ZrSiO₄ (space group I4₁/amd), Ag_Si, 1 in every 6 substituted; mBJ; net spin magnetization integrated over the cell 1 μ_B; largest single-site spin moment (m_max) 0.458 μ_B
Al2O3 (space group Pbcn), Te substituting for Al, 1 in 16; LDA; net spin magnetization integrated over the cell 0.999 μ_B; largest single-site spin moment (m_max) 0.386 μ_B
Ni₃Ge (space group P6₃/mmc), neutral Ni_Ge, supercell size: 24 atoms; r²SCAN+rVV10 (remark: doubtful); net spin magnetization integrated over the cell 3.306 μ_B
alpha-NiMoO4 (space group C2/m), N substituting for O (site 3 of 5), 3.12% N; optB88-vdW; net spin magnetization integrated over the cell 15 μ_B; largest single-site spin moment (m_max) 1.521 μ_B
Zn₄SSe₃ (space group P3m1), neutral Cuᵢ, supercell size: 32 atoms; r²SCAN+D3(BJ)-ATM (remark: doubtful: the moment doesn't fit the electron count, so bands are partly filled on this k-mesh); net spin magnetization integrated over the cell 0.667 μ_B; largest single-site spin moment (m_max) 0.128 μ_B
CsCl-type MnPd, Fe_Mn, 1 in every 16 substituted; HSE06 (remark: doubtful); net spin magnetization integrated over the cell 0.468 μ_B
PdFeCl₄ (space group I4̄), Cr_Fe, 1 in every 4 substituted; r²SCAN+rVV10 (remark: doubtful: the moment doesn't fit the electron count, so bands are partly filled on this k-mesh); net spin magnetization integrated over the cell 14.12 μ_B; largest single-site spin moment (m_max) 3.676 μ_B
MgCd₂HgTe₄ (space group I4̄2m), Ga_Hg, 1 in every 4 substituted; r²SCAN+D3(BJ)-ATM (remark: doubtful); net spin magnetization integrated over the cell 0.500 μ_B; largest single-site spin moment (m_max) 0.124 μ_B
Cu₂GaAlS₂Se₂ (space group C2), Cl_S, doped with 25% chlorine; vdW-DF; net spin magnetization integrated over the cell 0.937 μ_B; largest single-site spin moment (m_max) 0.378 μ_B
Pb₆S₅Se (space group Pmmm), Sb_S (site 3 of 3), 1 in every 10 substituted; PBEsol (remark: doubtful); net spin magnetization integrated over the cell 0.013 μ_B; largest single-site spin moment (m_max) 0.003 μ_B
BaCdP₂O₇ (space group P1̄), F_O (site 2 of 7), 1 in every 28 substituted; PBEsol; net spin magnetization integrated over the cell 1 μ_B; largest single-site spin moment (m_max) 0.124 μ_B
Ag₂ZnI₄ (space group Pmn2₁), Fe_Zn, 1 in every 4 substituted; PBEsol; net spin magnetization integrated over the cell 4 μ_B; largest single-site spin moment (m_max) 3.270 μ_B
UNiGa₅ (space group P4/mmm), neutral Ni_Ga (12-fold site), supercell size: 28 atoms; LDA (remark: not the ground state; doubtful); net spin magnetization integrated over the cell 3.06 μ_B
CuSiO₃ (space group Pmma), Li_Si, doped with 12.5% lithium; r²SCAN+D3(BJ)-ATM (remark: not the ground state); net spin magnetization integrated over the cell 7 μ_B; largest single-site spin moment (m_max) 0.751 μ_B
zinc-blende BeSe, Ru_Be, 1 in every 27 substituted; r2SCAN; net spin magnetization integrated over the cell 2 μ_B; largest single-site spin moment (m_max) 1.323 μ_B
Cs₄CdZnPb₂ (space group C2/m), Au_Cd, 1 in every 4 substituted; PBEsol (remark: doubtful: the moment doesn't fit the electron count, so bands are partly filled on this k-mesh); net spin magnetization integrated over the cell 0.750 μ_B; largest single-site spin moment (m_max) 0.061 μ_B
WAlO₄ (space group C2/m), Fe_Al, 1 in every 8 substituted; PBEsol; net spin magnetization integrated over the cell 3 μ_B; largest single-site spin moment (m_max) 2.738 μ_B
LiCd₂GaS₄ (space group I4̄2m), neutral V_Cd, supercell size: 32 atoms; GAM; net spin magnetization integrated over the cell 2 μ_B; largest single-site spin moment (m_max) 0.291 μ_B
AlVO₄ (space group C2/m), Sn_V, 1 in every 6 substituted; PBEsol; net spin magnetization integrated over the cell 1.001 μ_B; largest single-site spin moment (m_max) 0.429 μ_B
RbKBrI (space group P4/mmm), S_I, 1 in every 8 substituted; PBEsol; net spin magnetization integrated over the cell 0.996 μ_B; largest single-site spin moment (m_max) 0.491 μ_B
K₂ScBiTe₄ (space group P2/m), Sn_Bi, 1 in every 4 substituted; DD-RSH-CAM (remark: doubtful); net spin magnetization integrated over the cell 1 μ_B
stannite Cu₂ZnGeSe₄ (space group I4̄2m), Mn_Ge, 1 in every 4 substituted; GAM (remark: doubtful: the moment doesn't fit the electron count, so bands are partly filled on this k-mesh); net spin magnetization integrated over the cell 3.137 μ_B; largest single-site spin moment (m_max) 4.247 μ_B
MgZnGa4O8 (space group C2/m), Cd substituting for Ga (4-fold site), 1 in 8; PBEsol; net spin magnetization integrated over the cell 1 μ_B; largest single-site spin moment (m_max) 0.208 μ_B
stannite Cu₂CdSnS₄ (space group I4̄2m), Te_Cu, 1 in every 8 substituted; HSE06 (remark: doubtful); net spin magnetization integrated over the cell 0.000 μ_B; largest single-site spin moment (m_max) 0.001 μ_B
TiSn₃S₈ (space group P3̄m1), Sb_S (site 3 of 4), 1 in every 24 substituted; TASK (remark: doubtful: the moment doesn't fit the electron count, so bands are partly filled on this k-mesh); net spin magnetization integrated over the cell 0.750 μ_B; largest single-site spin moment (m_max) 0.166 μ_B
La3ScO6 (space group Cmc21), P substituting for O (site 1 of 4), 1 in 24; r2SCAN; net spin magnetization integrated over the cell 1 μ_B; largest single-site spin moment (m_max) 0.444 μ_B
Hf₃FePt₁₂ (space group P4/mmm), neutral Pt_Hf (site 1 of 2), supercell size: 32 atoms; rMS-RPBEl (remark: doubtful); net spin magnetization integrated over the cell 9.875 μ_B
BaSr3S4 (space group Cmmm), P substituting for S (next to 1 Ba and 5 Sr), 1 in 16; AM05; net spin magnetization integrated over the cell 1 μ_B; largest single-site spin moment (m_max) 0.712 μ_B
Mg₃Zn₅S₅Se₃ (space group Pm), As_Se (site 3 of 3), 1 in every 6 substituted; r²SCAN+rVV10 (remark: doubtful: the moment doesn't fit the electron count, so bands are partly filled on this k-mesh); net spin magnetization integrated over the cell 0.778 μ_B; largest single-site spin moment (m_max) 0.236 μ_B
Sr₂ZrO₄ (space group Pbam), As_O (5-fold site), 1 in every 16 substituted; r2SCAN; net spin magnetization integrated over the cell 1 μ_B; largest single-site spin moment (m_max) 0.509 μ_B
monazite LaPO₄, F_O (site 2 of 4), 1 in every 16 substituted; r2SCAN; net spin magnetization integrated over the cell 1 μ_B; largest single-site spin moment (m_max) 0.265 μ_B
Li2O (space group P42/mnm), N substituting for O, 1 in 8; AK13; net spin magnetization integrated over the cell 0.999 μ_B; largest single-site spin moment (m_max) 0.586 μ_B